Computed values

Compound & Space group & System & Functional & Remark & Result \\
\hline
N_O defect in a-Ga-Zn-O (Ga/Zn = 5/1) & - & charge state 0, N–Ga bond lengths 1.89, 1.89 and 1.92 Å & r²SCAN & a learned potential made the glass & net charge on that N (Bader partitioning) -1.20 e \\
gas-phase reaction MoO2Br2 + H2O2 → MoO2(OOH)Br + HBr & - & - & PBE0-D3(BJ)//ωB97X-D3(BJ) & the same calculation in ωB97M-V missed its lab check on transition metals' reaction enthalpies & 298 K reaction enthalpy 23.5 kJ/mol \\
a-In–Ga–Zn–O with cation ratio In:Ga:Zn = 1:3:6 & - & Zn atom (bonded to 5 O; 3.78 Å from the defect) at an O vacancy holding two H (charge +2; as one H on metal and a hydroxyl; the missing O was bonded to 1 In, 1 Ga and 2 Zn; nearest metals Ga at 1.9 Å, Zn at 2.0 Å, Zn at 2.2 Å, In at 3.1 Å and Ga at 3.5 Å) & HSE06 on r2SCAN geometries & such values missed their lab check; a learned potential made the glass & ⁶⁷Zn NQCC (C_Q) 9.5 MHz \\
an isolated pair of neutral N and Na atoms & - & lowest electronic state found, classical scattering by the repulsive part of the potential, by centre-of-mass energy & scalar-relativistic ωB97M-V & not checked against measurements & transport cross-section σtr at E = 100 eV 1.60 Å²; transport cross-section σtr at E = 300 eV 0.828 Å²; transport cross-section σtr at E = 1000 eV 0.349 Å²; transport cross-section σtr at E = 3000 eV 0.123 Å² \\
SiO2 on strain-relaxed Si0.5Ge0.5(001) & - & Si atom (bonded to 1 O at 1.68 Å and 3 Si at 2.33 to 2.44 Å; 0.8 Å into the Si0.5Ge0.5 from the interface) in a stack & PBEsol ΔSCF on HSE06 geometries & atoms' shifts narrowly missed their lab check; one small model of the interface; the alloy is an ordered stand-in; the frozen core made Si's shifts 12% too large in test molecules & Si 2p CLS vs. mean BE inside Si0.5Ge0.5 0.60 eV; Si 2p XPS shift (initial-state part, referenced to the average peak position inside the Si0.5Ge0.5) 0.29 eV; Si 2p binding-energy shift due to final-state effects (reference: average line inside the Si0.5Ge0.5) 0.31 eV \\
reaction Mo(acac)3(g) + 9/2 O2(g) → Mo(s) + 15 CO(g) + 21/2 H2(g) & - & acac: acetylacetonate & optB88-vdW//rev-vdW-DF2 & this method missed its lab check, putting depositions too far uphill & reaction energy (electronic) 3.16 eV; Gibbs reaction energy at 200 °C, all gases at 1 bar each -13.43 eV; Gibbs reaction energy at 300 °C, all gases at 1 bar each -16.29 eV; Gibbs reaction energy at 400 °C, all gases at 1 bar each -19.15 eV \\
Zn in place of one Si atom 2.1 Å below the Sc-terminated ScSi(010) surface & - & axes c < a < b & rev-vdW-DF2 & run without spin, though it may be magnetic & z(Zn) − z(top atoms of clean surface) -2.04 Å; shift of Zn from its lattice site 0.04 Å; d_min(Zn–Si) 2.48 Å; d_min(Zn–Sc) 2.78 Å; Bader charge on Zn -1.14 e; maximal displacement magnitude among host atoms 0.03 Å \\
Si-N cleavage in SiH2(NH2)-NHSiH3 (cluster model of H-rich nitride or polysilazane, water as reactant and solvent) & - & associative pathway in pure water, 3 extra explicit H2O & ωB97M-V/SMD//B3LYP-D4 & this method missed its lab check & reactant complex (RC) electronic energy relative to infinitely separated reactants -33.1 kJ/mol; electronic energy change from the separated reactants to the first transition state (forming the Si-O bond) 32.5 kJ/mol; ΔE_elec of the first intermediate (adduct) vs. separated reactants -69.8 kJ/mol; TS2 electronic energy (H transfer, vs. free reactants) -19.6 kJ/mol; ΔE_elec of INT2 (adduct) vs. separated reactants -31.3 kJ/mol; TS3 electronic energy (H transfer, vs. free reactants) -29.5 kJ/mol \\
bixbyite-structure In2O3(111) fluorinated to 3.4 F per nm² & - & reaction InCl* + 2 F* → In vacancy + InF2Cl(g) at a top In atom (originally bonded to 3 O and 3 F), cell area 1.78 nm² & r2SCAN+rVV10 & not checked against measurements & desorption energy (E_des) of the etch product 6.39 eV \\
CH3C(CH2)CH2 adsorbed on Al/Ir-terminated IrAl(110) & - & - & rev-vdW-DF2 & - & closest C(ads)–Ir(surf) contact 2.17 Å; longest C–C bond in the adsorbed species 1.51 Å \\
isolated neutral Kr–Zr atom pair & - & in the lowest electronic state located & scalar-relativistic r2SCAN & - & HOMO level at 0.7 Å separation -3.54 eV; HOMO level at 0.8 Å separation -3.49 eV; HOMO level at 0.9 Å separation -3.49 eV; HOMO level at 1 Å separation -3.49 eV; HOMO level at 1.1 Å separation -3.56 eV; HOMO level at 1.2 Å separation -3.40 eV \\
hydrogen-covered Si(001)-(2×1) surface, apart from the reaction site, with one arsenic atom directly underneath that site & - & reaction Ge2H6(g) → GeH3* + GeH3* (dissociative adsorption) at the two atoms of one dimer (bare Si and bare Si), surface supercell of 2.36 nm² & transition-state theory on HSE06-D3(BJ)//r2SCAN+rVV10 & r2SCAN+rVV10 missed its lab check on barriers & lg(r/s⁻¹) per free surface site, gas → TS, 1 Torr, 400 °C 0.3; lg(r/s⁻¹) per free surface site, gas → TS, 1 Torr, 600 °C 0.8; lg(r/s⁻¹) per free surface site, gas → TS, 1 Torr, 800 °C 1.1; lg(r/s⁻¹) per free surface site, gas → TS, 1 Torr, 1000 °C 1.4; log₁₀ of the first-order rate constant for reaction from the adsorbed state, in s⁻¹, at 400 °C 6.7; log₁₀ of the first-order rate constant for reaction from the adsorbed state, in s⁻¹, at 600 °C 8.1 \\
free-standing (112) slab of tetragonal (P42/nmc) ZrO2 with 8 cation layers & - & indices referred to a 3.6 × 3.6 × 5.2 Å cell, in-plane lattice parameters optimized, as-cut areas used, clean surfaces & r2SCAN+rVV10 & not checked against measurements & parent-crystal ΔE vs. bulk monoclinic (P21/c) 60.9 meV per cation \\
α-cristobalite SiO2(101) with 4.9 NH2 per nm² & - & band of the N-H stretch of NH2 bonded to Hf and Si (the higher in wavenumber of 2 such; one mode per cell) at the reacting site after the step N-H* + HfCl4 → N-HfCl3* + HCl, 1.6 nm² cell & GGA-PBEsol & not checked against measurements; one of several forms of this termination; the product may have lower forms & infrared band strength per cell for out-of-plane polarisation 11 km/mol \\
Al3Zr & I4/mmm & antisite disorder, D023 structure, long-range order parameter 0.00, where 1 is ordered and 0 random, atoms at rest, averaged over directions & r2SCAN + Kubo-Greenwood on PBEsol geometries & not checked against measurements; the lattice partly rebuilt itself on relaxing; a cell changed shape, which a film might not allow & ρ_res 134 μΩ·cm \\
the reaction CH3O* → CH3* + O* on Al-terminated Al3Ti(110) & - & - & RPBE//rev-vdW-DF2 & not checked against measurements & energy of reaction with all species adsorbed separately -0.98 eV \\